Computed values

compound	space group	system	theory	remark	result
trigonal yttrium fluoride (YF3)	#165	F(i) defect	r2SCAN with HSE06 band edges	-	N_unpaired (q = +1) 0.00; N_unpaired (q = 0) 1; N_unpaired (q = -1) 0.00
triclinic InGa7O12	#2	Mg(In) defect	r2SCAN with HSE06 band edges	further charges may be stable	N_unpaired (q = 0) 1; N_unpaired (q = -1) 0.00
monoclinic Nb2P4O15	#4	S(O) defect, position 2a, x/a = 0.16, y/b = 0.21, z/c = 0.32	r2SCAN with HSE06 band edges	further charges may be stable	N_unpaired (q = +4) 2; N_unpaired (q = +3) 1; N_unpaired (q = +2) 0.00; N_unpaired (q = 0) 0.00
8H-SiC	P63mc	B on C's site, site 2b at 1/3 2/3 0.22	r2SCAN with HSE06 band edges	-	N_unpaired (q = +1) 0.00; N_unpaired (q = 0) 1; N_unpaired (q = -1) 0.00
triclinic SrSbS2F	#2	N(S) defect, Wyckoff 2i, at 0.16 0.38 0.38 in direct coordinates	r2SCAN+rVV10 with HSE06 band edges	-	N_unpaired (q = +1) 0.00; N_unpaired (q = 0) 1; N_unpaired (q = -1) 0.00
orthorhombic zirconia (ZrO2)	#29	Pt(Zr) defect	r2SCAN with HSE06 band edges	-	N_unpaired (q = +2) 2; N_unpaired (q = +1) 1; N_unpaired (q = 0) 0.00; N_unpaired (q = -1) 1; N_unpaired (q = -2) 0.00; N_unpaired (q = -4) 0.00
AgZn3InS5	P1	Mn on Zn's site, site 1a at 0.5 0.94 0.79	r2SCAN with HSE06 band edges	-	N_unpaired (q = +1) 4; N_unpaired (q = 0) 5
monoclinic InGa3N4	#8	C(N) defect, position 2a, x/a = 0.69, y/b = 0, z/c = 0.69	r2SCAN with HSE06 band edges	further charges may be stable	N_unpaired (q = 0) 1; N_unpaired (q = -1) 0.00
monoclinic GeTa2O6	#9	Ta(Ge) defect	r2SCAN with HSE06 band edges	-	N_unpaired (q = +3) 0.00; N_unpaired (q = +2) 1; N_unpaired (q = 0) 1; N_unpaired (q = -1) 0.00
monoclinic Nb2SiTe4	#14	F(Te) defect, atomic position 4e: 0.38, 0.52, 0.62	r2SCAN+rVV10 with HSE06 band edges	-	N_unpaired (q = 0) 1; N_unpaired (q = -1) 0.00
Ba(OH)I	Pnma	La on Ba's site	r2SCAN+rVV10 with HSE06 band edges	further charges may be stable	N_unpaired (q = +1) 0.00; N_unpaired (q = 0) 1
orthorhombic Mg8B5N10I	#74	V(N) defect, Wyckoff 16j, x = 0.14, y = 0.04, z = 0.65	r2SCAN with HSE06 band edges	further charges may be stable	N_unpaired (q = +1) 0.00; N_unpaired (q = 0) 1
cubic SnTe3O8	#206	Al(Sn) defect	r2SCAN with HSE06 band edges	further charges may be stable	N_unpaired (q = 0) 1; N_unpaired (q = -1) 0.00
La2Pd2O5	P42/m	Mg on La's site	r2SCAN with HSE06 band edges	further charges may be stable	N_unpaired (q = 0) 1; N_unpaired (q = -1) 0.00
orthorhombic Sr3TeS2	#71	Li(Sr) defect, position 2a, x/a = 0, y/b = 0, z/c = 0	r2SCAN+rVV10 with HSE06 band edges	further charges may be stable	N_unpaired (q = 0) 1; N_unpaired (q = -1) 0.00
β-silicon nitride	#176	Ce(Si) defect	r2SCAN with HSE06 band edges	further charges may be stable	N_unpaired (q = +1) 1; N_unpaired (q = 0) 0.00; N_unpaired (q = -1) 1; N_unpaired (q = -2) 2